Calculated properties

compound; case; functional; remark; result
clean Si(001) 2×1 surface, four-dimer cell; reaction SiH3CH3(g) → SiH2CH3* + H* (dissociative adsorption) at the two atoms of one dimer (bare Si and bare Si), 1.18 nm² simulation cell; transition-state theory on rev-vdW-DF2//r2SCAN+rVV10; r2SCAN+rVV10 missed its lab check on barriers; "log10 of the rate in s⁻¹ per unoccupied site for gas-phase reactant at 1 Torr crossing the barrier at 400 °C 2.7; log10 of the rate in s⁻¹ per unoccupied site for gas-phase reactant at 1 Torr crossing the barrier at 600 °C 2.6; log10 of the rate in s⁻¹ per unoccupied site for gas-phase reactant at 1 Torr crossing the barrier at 800 °C 2.5; log10 of the rate in s⁻¹ per unoccupied site for gas-phase reactant at 1 Torr crossing the barrier at 1000 °C 2.5; log10 of the rate constant in s⁻¹ from the adsorbed state at 400 °C 9.6; log10 of the rate constant in s⁻¹ from the adsorbed state at 600 °C 10.2"
(2×1)-reconstructed Si0.5Ge0.5(100) surface with each dimer atom terminated by one fluorine atom; "etch step (*Si)2SiF2 + HF(g) → (*Si)SiF3 + *SiH (HF breaking the Si-Si back bond; once the site has reacted with 1 F2), reactant geometry at Si: r(Si–F) = 1.59, 1.59 Å and r(Si–Si) = 2.33, 2.34 Å, scissile bond 2.34 Å, A_cell = 1.22 nm²"; transition-state theory on HSE06-D3(BJ)//r2SCAN+rVV10; "r2SCAN+rVV10 missed its lab check on barriers; one random arrangement of the alloy"; "log10 of the forward rate per vacant site (s⁻¹) from the gas at a reactant partial pressure of 1 Torr and 25 °C -17.3; log10 of the forward rate per vacant site (s⁻¹) from the gas at a reactant partial pressure of 1 Torr and 250 °C -8.9; log10 of the forward rate per vacant site (s⁻¹) from the gas at a reactant partial pressure of 1 Torr and 600 °C -4.3; log10 of the rate constant in s⁻¹ for reaction from the adsorbed state at 25 °C -13.8; log10 of the rate constant in s⁻¹ for reaction from the adsorbed state at 250 °C -2.8; log10 of the rate constant in s⁻¹ for reaction from the adsorbed state at 600 °C 3.1"
low-cristobalite SiO2(101) with 4.9 single silanol groups per square nanometre; "reaction O-SiH3* + H2O → O-SiH2(OH)* + H2 (co-reactant's ligand exchange; following O-H* + SiH3(NiPr2) → O-SiH3* + HNiPr2; the grafted Si is bonded to one O of the surface), 1.63 nm² simulation cell"; transition-state theory on ωB97M-V//r2SCAN+rVV10 with a CCSD(T) cluster correction; r2SCAN+rVV10 missed its lab check on barriers; "log10 of the rate in s⁻¹ per unoccupied site for gas-phase reactant at 1 Torr crossing the barrier at 100 °C -11.6; log10 of the rate in s⁻¹ per unoccupied site for gas-phase reactant at 1 Torr crossing the barrier at 200 °C -9.3; log10 of the rate in s⁻¹ per unoccupied site for gas-phase reactant at 1 Torr crossing the barrier at 300 °C -7.7; log10 of the rate in s⁻¹ per unoccupied site for gas-phase reactant at 1 Torr crossing the barrier at 400 °C -6.7; log10 of the rate constant in s⁻¹ from the adsorbed state at 100 °C -8.4; log10 of the rate constant in s⁻¹ from the adsorbed state at 200 °C -4.4"
amorphous HfO2 with 6.7 F per nm²; ligand transfer F* + Al(CH3)3 → CH3* + AlF(CH3)2, which hands CH3 to a top Hf atom (originally bonded to 5 F and 1 O), 1.19 nm² cell; transition-state theory on rev-vdW-DF2//r2SCAN+rVV10; "r2SCAN+rVV10 missed its lab check on barriers; a higher saddle may lie on the way; a lower path may exist; one patch of a glass that a learned potential made; the products lie above the transition state; the surface is metastable, as it has a lower form"; "base-10 logarithm of the forward rate per unoccupied site in s⁻¹, from the gas at 1 Torr, 150 °C 1.1; base-10 logarithm of the forward rate per unoccupied site in s⁻¹, from the gas at 1 Torr, 250 °C 0.5; base-10 logarithm of the forward rate per unoccupied site in s⁻¹, from the gas at 1 Torr, 350 °C 0.2; log10 of the rate constant (s⁻¹) from the adsorbed state at 150 °C 4.2; log10 of the rate constant (s⁻¹) from the adsorbed state at 250 °C 5.7; log10 of the rate constant (s⁻¹) from the adsorbed state at 350 °C 6.7"
β-phase Si3N4 (0001) surface functionalized with OH at 6.0 groups/nm² and NH at 6.0 groups/nm²; etch step (*N)2(*NH)Si(OH) + HF(g) → (*N)2SiF(OH)···*NH2 (HF adding across the Si-N back bond (to *NH)), lateral cell size: 1.50 nm²; transition-state theory on HSE06-D3(BJ)//r2SCAN+rVV10 with a CCSD(T) cluster correction; "r2SCAN+rVV10 missed its lab check on barriers; the surface is metastable, as it has a lower form"; "log10 of the forward rate per vacant site (s⁻¹) from the gas at a reactant partial pressure of 1 Torr and 25 °C -12.2; log10 of the forward rate per vacant site (s⁻¹) from the gas at a reactant partial pressure of 1 Torr and 250 °C -6.0; log10 of the forward rate per vacant site (s⁻¹) from the gas at a reactant partial pressure of 1 Torr and 600 °C -2.6; log10 of the rate constant in s⁻¹ for reaction from the adsorbed state at 25 °C -9.3; log10 of the rate constant in s⁻¹ for reaction from the adsorbed state at 250 °C 0.0; log10 of the rate constant in s⁻¹ for reaction from the adsorbed state at 600 °C 4.9"